Simulation summary

At the WC level, ZrTi2Pd3GeSi2 in Cm (remark: doubtful: it includes the strain energy of another functional's geometry) shows an energy of mixing from Ti3Pd3GeSi2 and Zr3Pd3GeSi2 in the Imm2 structure of 10.74 meV/atom.